First-principles data

rev-vdW-DF2 predicts that a 2D sheet of Lu2CAt2 (#164) (thickness 1 layer) has an electron affinity (EA) of 4.2 eV.
HSE06 gives the (100) surface plane of lead tin sulfide Pb4SnS5 (#87) (18.6 Å thick film) (remark: doubtful: the cells may differ in a second way, such as a distortion that only some of them made, so their differences needn't come from the stated change) an electron affinity (EA) of 3.3 eV.
HISS predicts that the (100) surface plane of rubidium nickel sulfide Rb2NiS2 (#71) (10.3 Å thick film) has an electron affinity (EA) of 1.3 eV.
HSE06 predicts that the (100) surface plane of gallium aluminum arsenide Ga3Al2As5 (#119) (4.0 Å thick film) has an electron affinity (EA) of 3.4 eV.
r2SCAN+D4 predicts that Ag2InGaSe2Te2(100) surface (#5) (15.6 Å thick film) has an electron affinity (EA) of 5.0 eV.
rev-vdW-DF2 gives the (11-20) surface plane of aluminum bismuth sulfide AlBiS2 (#166) (10.5 Å thick film) an electron affinity (EA) of 4.6 eV.
vdW-DF3-opt2 gives the (001) surface of Ba2SrS3 (Immm) (13.2 Å film) an electron affinity (EA) of 2.0 eV.
HISS gives GaAlNP(110) surface (#26) (12.1 Å thick film) an electron affinity (EA) of 3.6 eV.
HSE12s predicts that the (100) surface of LiCaBi (Pnma) (7.7 Å film) has an electron affinity (EA) of 2.9 eV.
r2SCAN predicts that brookite TiO2(010) surface (#61) (13.8 Å thick film) has an electron affinity (EA) of 5.4 eV. Measurements on TiO2 (phase not stated) find an electron affinity of 4.1 eV (from conduction band minimum versus vacuum).
HISS gives the (11-20) surface plane of lithium barium copper phosphide LiBa2CuP2 (#187) (4.3 Å thick film) an electron affinity (EA) of 1.4 eV.
HSE06 predicts that a (11-20) film of MgCuAs (about 8 Å thick (on the ordered crystal's own axes), with Cd for the outermost Mg) has an electron affinity (EA) of 4.2 eV.